First-principles data

crystal, symmetry, functional, remark, lowest optical-branch frequency at the BZ center (negative for an imaginary mode) [cm⁻¹]
BaCaNi, "P2_1/m, No. 11", PET-OMat-S (machine-learned potential), -, 48.70
Na2HfI6, "R-3, No. 148", PET-OMat-S+D3(BJ) (machine-learned potential), -, 28.23
CaGeSeO6, "P312, No. 149", DFT-PBEsol, -, 185.1
Ag7In6, "R-3m, No. 166", MACE-MPA-0 (machine-learned potential), -, 20.57
PbRuTeO6, "P312, No. 149", MACE-MPA-0 (machine-learned potential), -, 67.69
PbSnSSe, "Cm, No. 8", DFT-PBEsol, -, 33.07
Ti4Pd4Au3, "I4/mmm, No. 139", DFT-PBEsol, -, 49.41
BaAg2Bi2, "P2_1/m, No. 11", DFT-PBEsol, -, 32.38
Pb4SnSeTe4, "I4mm, No. 107", PET-OMat-S (machine-learned potential), -, -38.76
WVO4, P-421m, MACE-MPA-0 (machine-learned potential), doubtful: it relaxed to a cell whose proportions differ from the given one's by over 8%, 129.5
AgInSeTe, "R3m, No. 160", MACE-MPA-0 (machine-learned potential), -, 30.12
CaMg5Se6, "C2/m, No. 12", DFT-PBEsol, -, 93.30
AuCuSnBi, P3m1, PET-MAD-S 1.6 (machine-learned potential), -, 68.93
Al3PAs2, "Cmc2_1, No. 36", DFT-PBEsol, -, 73.85
Mg3WRh4, "I4/mmm, No. 139", MACE-MPA-0 (machine-learned potential), -, 62.01
Y2NiN2, "I4/mmm, No. 139", MACE-MPA-0 (machine-learned potential), -, 131.8
MgLaZn2In, "I-4m2, No. 119", DFT-PBEsol, -, 88.73
MgCuInTe3, "Cm, No. 8", PET-OMat-S (machine-learned potential), -, 42.36
CoNi3Cu4, "R3m, No. 160", DFT-PBEsol, -, 51.33
Ti3Mo5, "C2/m, No. 12", EAM (force field), -, 136.6
Mg3In2Ga, Cmmm, DFT-PBEsol, -, 57.20
Ni2HfGe2, I4/mmm, DFT-PBEsol, -, 102.2
KIrF6, "R-3m, No. 166", SevenNet-0 (machine-learned potential), -, -41.86
Nb4GaC2P, P-6m2, PET-OMAD-S (machine-learned potential), -, 101.2
MgPd3P, "P2_1/m, No. 11", DFT-PBEsol, -, 64.97
CdZn2S2Te, P3m1, SevenNet-l3i5 (machine-learned potential), -, 41.45
Co4Pt2Cu, R-3m, EAM (force field), -, 35.82
W2RuNi, "I4/mmm, No. 139", MACE-MPA-0 (machine-learned potential), -, 115.3
Ba2SrSn2Sb4, "C2/m, No. 12", PET-OMat-S (machine-learned potential), -, 37.06
IrCo7Ni2, "C2/m, No. 12", DFT-PBEsol, -, 107.7
TaWMo2, "Imm2, No. 44", DFT-PBEsol, -, 150.2
Ti5RuFe4, P4/mmm, MACE-MPA-0 (machine-learned potential), -, 69.75